[MACE-MPA-0 (machine-learned potential)] Al3PtCo2 (Cmmm, orthorhombic) (remark: doubtful: it relaxed to a cell whose proportions differ from the given one's by over 8%): lowest optical phonon at the zone centre (negative if imaginary) = 103.3 cm⁻¹